* Ag2FeLa5, (010)-oriented film, slab thickness of about 12 Å, indexed in the ordered cell, La atoms nearest the surface replaced with Y: DFT-LDA D(E) averaged from about 0.2 eV below to about 0.2 eV above EF 1.079 states/eV per atom
* Ga3Zn4Ba2Si [#115], neutral gallium vacancy (4-fold site), 30-atom supercell: DFT (r2SCAN) avg. 1NN radial relaxation around the defect (+ outward, − inward) 0.077 Å, largest displacement of a host atom 0.283 Å
* Mg2SnSiN4 [P21], neutral Mg vacancy (site 2 of 2), 32-atom cell: ωB97X calculated E_LUMO − E_HOMO 6.198 eV, net μ_spin per cell 2 Bohr magnetons, maximum site-projected spin moment 0.593 Bohr magnetons
* SnCdKCs [#38], neutral cesium vacancy, 32-atom supercell: HSE12 calculated largest energy gap near the Fermi level 0.239 eV, maximum site-projected spin moment 0.209 Bohr magnetons
* delafossite AlCuO2 [#166], iron incorporated on the copper sublattice, doped with 25% iron: TASK net μ_spin per cell 3 Bohr magnetons, maximum site-projected spin moment 3.117 Bohr magnetons
* Ge4Si9C [#8], neutral antisite silicon on the germanium sublattice (next to 4 Si), 28-atom supercell: DFT (r2SCAN) D(E) averaged from about 0.4 eV below to about 0.4 eV above EF 0.057 states/eV per atom
* tetrataenite (NiFe), (110) slab, 7.0 Å slab: DFT-LDA electron work function 4.6 eV
* Bi2HgRb2Cs2 [#166]: DFT (PBEsol) (remark: doubtful) average ε∞ 6.187, n∞ (orientational average) 2.487
* MnMgGe(100) [#129], 7.7 Å slab: DFT (PBEsol) surface formation energy 1.5 J m-2
* Ga2SrS4 [#66], sodium incorporated on the strontium sublattice, site fraction 1/4: DFT (PBEsol) calculated largest energy gap near the Fermi level 2.581 eV, calculated E_LUMO − E_HOMO 0.000 eV [experiment: undoped Ga2SrS4 (orthorhombic, Fddd): band gap = 4.4 eV]
* fcc Cu, substitutional chromium, site fraction 1/27: DFT-LDA D(E) averaged from about 0.4 eV below to about 0.4 eV above EF 0.544 states/eV per atom, net μ_spin per cell 0.000 Bohr magnetons, maximum site-projected spin moment 0.000 Bohr magnetons
* SrCuNiF6 [C2], neutral F interstitial, 27-atom cell, from the pure elements: DFT (r2SCAN) formation energy -1.0 eV